## a shorted capacitor of tetragonal (P4mm) KNbO3 (001) between Fe(001) electrodes, 17 cation planes thick, ending in NbO2, bcc Fe strained to fit the film, abrupt single-domain model
HSE06 band edges on the r2SCAN+rVV10 line-up results
remark: this method missed its lab check; sensitive to the k-mesh; carriers spilled into the film in r2SCAN+rVV10, so barriers and fields reflect a pinned band edge, not the interface
electron injection barrier at the electrode from which the polarization points away: 0.64 eV
E_C − E_F at the interface that the polarisation points towards: -0.23 eV
φ_Bp at the interface where P points from the electrode into the film: 2.26 eV
p-type Schottky barrier with polarisation pointing towards the interface: 3.13 eV

## Fe on Si's site near the interface of pseudomorphic Si0.75Ge0.25 on Si(001), 2.1 Å into the Si0.75Ge0.25 from interface 1, at a site bonded to 4 Si
HSE06 results
remark: one site in one model
(-1/-2) charge transition level above the Si VBM: 1.14 eV
depth of the (-1/-2) transition level below the Si conduction band edge: -0.01 eV

## H/Si(111) (H-capped everywhere but the reacting site), band of the Si-Si stretch of SiH2 bonded to Cl and Si (mixed with the motion of the slab's own bonds; one mode per cell) at the reacting site after the step SiH2Cl2(g) → SiH2Cl* + Cl* (at two neighbouring top atoms (bare Si and bare Si)), lateral cell size 1.2 nm²
r2SCAN+rVV10 results
remark: the product may have lower forms
mean length of the bonds involved in the stretch: 2.352 Å
interatomic force constant along the bond axis, from the Cartesian Hessian: 8.7 eV/Å²

## amorphous SiO2 surface bearing 4.1 OH groups per nm², reaction O-H* + O-V(NMe2)3* → (O)2V(NMe2)2* + HNMe2 (later ligand exchange; following O-H* + V(NMe2)4 → O-V(NMe2)3* + HNMe2; the grafted V is bonded to one O of the surface), 1.45 nm² slab cell
RPBE//r2SCAN+rVV10 results
remark: not checked against measurements; one patch of a glass that a learned potential made
E_rxn to fully separated products: 0.02 eV
energy change of reaction to the separated products at the most favorable site identified: -0.30 eV
E_rxn, adsorbed final state, no desorption: 0.23 eV
desorption energy of the volatile product: -0.21 eV

## diamond-cubic Ge (Fd-3m), Sb on Ge's site next to Si on Ge's site, at the measured lattice, charge +1, C3v symmetry, atom: the defect's Si, with 3 Ge and 1 Sb as neighbours
r²SCAN results
on-site force constant along the stiffest axis (all other atoms fixed): 12.9 eV/Å²
on-site IFC (intermediate axis, other atoms fixed): 12.9 eV/Å²
self-force constant along the softest principal axis with the rest of the lattice frozen: 11.3 eV/Å²

## shorted capacitor of tetragonal (P42/nmc) HfO2 (100) between O-ended RuO2(100) electrodes, 8 cation planes thick, clamped to the polar phase's lattice, pseudocubic indices, fourfold axis in the plane along the polar phase's long axis, rutile RuO2 strained to fit the film, abrupt single-domain model
spin-polarized r2SCAN+rVV10 on geometries relaxed without spin results
remark: not checked against measurements; the film's middle turned polar; an electrode reconstructed; an energy is sensitive to spin; an electrode reconstructed in the reference capacitor
total energy referenced to the corresponding polar-phase capacitor: -37 meV per formula unit

## bulk SrF2 (Fm-3m), etch reaction SrF2(s) + 2 CH3COOH(g) → Sr(CH3COO)2(g) + 2 HF(g)
rev-vdW-DF2//r2SCAN+rVV10 results
remark: only r2SCAN+rVV10 has a lab check's verdict
overall reaction energy, normalised to the number of atoms removed: 3.59 eV

## C (Fd-3m), Re on C's site, net spin 2 μB at charge +1 and 1 μB at charge 0
r²SCAN results
remark: this method missed its lab check
donor level (+/0) above E_v: 1.14 eV
donor ionization energy (+/0): 3.22 eV